First-principles data

(11-20) trigonal Al3Pt2 surface in P-3m1, No. 164, 6.3-Å-thick slab by r²SCAN (remark: doubtful) -> density of states within about 0.2 eV of the Fermi energy 0.293 states/eV per atom
tetragonal NiMnSrGe2 in I-4m2, No. 119 by r²SCAN -> density of states within about 0.2 eV of the Fermi energy 0.444 states/eV per atom, degree of spin polarisation around E_F 30.97 %, Voigt–Reuss–Hill shear modulus 45.09 GPa, Young's modulus (Voigt–Reuss–Hill average) 112.0 GPa, elastic tensor component C11 148.6 GPa, elastic tensor component C12 30.15 GPa
Co3FeSc4, (100)-oriented film, approx. thickness: 9 Å, orientation: {110} (parent cubic basis), substitution: Ru for outermost Co by PBEsol -> density of states within about 0.2 eV of the Fermi energy 0.964 states/eV per atom, degree of spin polarisation around E_F -41.32 %, maximum spin magnetic moment on a single atom 2.144 μ_B
monoclinic NiPdGe2 in P2_1/m, No. 11 by HISS -> density of states within about 0.2 eV of the Fermi energy 0.239 states/eV per atom
Sr2Sn2Bi in Cmmm, (110) surface, 8.7 Å film by vdW-DF -> density of states within about 0.2 eV of the Fermi energy 0.582 states/eV per atom
VNb4C5, (110)-oriented film, approx. thickness: 9 Å, orientation: {321} (parent cubic basis), substitution: Cr for outermost Nb by PBEsol -> density of states within about 0.2 eV of the Fermi energy 0.495 states/eV per atom, degree of spin polarisation around E_F 2.94 %, maximum spin magnetic moment on a single atom 0.867 μ_B
Ru2WTa3, (101)-oriented film, approx. thickness: 9 Å, orientation: {310} (parent cubic basis), substitution: Cu for outermost Ru by PBEsol -> density of states within about 0.2 eV of the Fermi energy 0.833 states/eV per atom
(110) tetragonal InZnAgTi surface in P4mm, No. 99, 8.4-Å-thick slab by HSE06 -> density of states within about 0.2 eV of the Fermi energy 0.450 states/eV per atom
AlGd, (110)-oriented film, around 8 angstroms thick, outermost aluminum swapped out for indium by PBEsol+SOC -> density of states within about 0.2 eV of the Fermi energy 1.417 states/eV per atom, maximum spin magnetic moment on a single atom 6.909 μ_B, magnitude of the largest atomic orbital magnetic moment 0.097 μ_B
hexagonal SnY2N in P6_3/mmc, No. 194 by r²SCAN -> density of states within about 0.2 eV of the Fermi energy 0.297 states/eV per atom
(010) monoclinic NiNbZrP surface in P2_1/m, No. 11, 8.9-Å-thick slab by r²SCAN -> density of states within about 0.2 eV of the Fermi energy 0.906 states/eV per atom
HfTiCu in I4mm, (110) surface, 4.3 Å film by PBEsol -> density of states within about 0.2 eV of the Fermi energy 1.696 states/eV per atom
(11-20) rhombohedral Cu2RhBa surface in R3m, No. 160, 8.6-Å-thick slab by HSE06 -> density of states within about 0.2 eV of the Fermi energy 0.372 states/eV per atom
(11-20) rhombohedral Cu3NiCo surface in R3m, No. 160, 3.7-Å-thick slab by r2SCAN+rVV10 -> density of states within about 0.2 eV of the Fermi energy 0.572 states/eV per atom, degree of spin polarisation around E_F -45.60 %, maximum spin magnetic moment on a single atom 2.081 μ_B
(100) tetragonal MnSrGe surface in P4/nmm, No. 129, 6.0-Å-thick slab by HSE12 -> density of states within about 0.2 eV of the Fermi energy 0.248 states/eV per atom, degree of spin polarisation around E_F 56.42 %, maximum spin magnetic moment on a single atom 3.708 μ_B
(11-20) trigonal Pt2LaSrAs2 surface in P-3m1, No. 164, 4.3-Å-thick slab by AM05 -> density of states within about 0.2 eV of the Fermi energy 0.358 states/eV per atom
MnFe8 in I4/mmm, (110) surface, 11.8 Å film by WC -> density of states within about 0.2 eV of the Fermi energy 1.130 states/eV per atom, degree of spin polarisation around E_F 26.30 %, maximum spin magnetic moment on a single atom 2.357 μ_B
(110) tetragonal La2MgCa surface in P4/mmm, No. 123, 5.7-Å-thick slab by r²SCAN (remark: doubtful) -> density of states within about 0.2 eV of the Fermi energy 1.008 states/eV per atom
(110) cubic AlPd surface in P2_13, No. 198, 3.4-Å-thick slab by optB88-vdW (remark: doubtful) -> density of states within about 0.2 eV of the Fermi energy 0.587 states/eV per atom
(010) orthorhombic Ga5AgCa6 surface in Cmmm, No. 65, 15.3-Å-thick slab by BEEF-vdW (remark: doubtful: the cells may differ in a second way, such as a distortion that only some of them made, so their differences needn't come from the stated change) -> density of states within about 0.2 eV of the Fermi energy 0.517 states/eV per atom
RhCo in P4mm, (110) surface, 7.4 Å film by HSE06 -> density of states within about 0.2 eV of the Fermi energy 0.371 states/eV per atom, degree of spin polarisation around E_F -30.49 %, maximum spin magnetic moment on a single atom 2.351 μ_B
YPt2Ga, (10-10) film, about 11 Å thick (on the ordered crystal's own axes), with Pd for the outermost Pt by r²SCAN -> density of states within about 0.2 eV of the Fermi energy 0.507 states/eV per atom
Cu3Si in P63/mmc, (0001) surface, 6.1 Å film by HSE06 (remark: doubtful) -> density of states within about 0.2 eV of the Fermi energy 0.270 states/eV per atom
tetragonal AgPt4 in I4/m, No. 87 by HISS+SOC -> density of states within about 0.2 eV of the Fermi energy 0.572 states/eV per atom